Calculated properties

r2SCAN+rVV10 gives a free-standing (100) film of 8 cation layers cut from rock salt (Fm-3m) MgO (2×2 cell, with 1 × (O added as a peroxide) on each face per 35 Å² cell) (remark: not checked against measurements) a tensile (+) or compressive (−) surface stress along the cell's 5.92 Å axis of 2.30 N/m, a surface stress τ transverse to the 5.92 Å unit-cell edge (τ > 0 tensile) of 2.30 N/m and a magnitude of the shear component of the surface stress along the 5.92 Å axis of 0.00 N/m.